Calculated properties

The (100) facet of monoclinic Ag₂GaAl₆ (No. 12) (film thickness 8.5 Å) was studied in DFT-PBEsol, where its density of electronic states g(E) within roughly 0.2 eV on either side of the Fermi level equals 0.401 states/eV per atom.
Within optB88-vdW, tetragonal TaNb₂Si₂ (No. 127) is found to have a density of electronic states g(E) within roughly 0.2 eV on either side of the Fermi level of 0.603 states/eV per atom.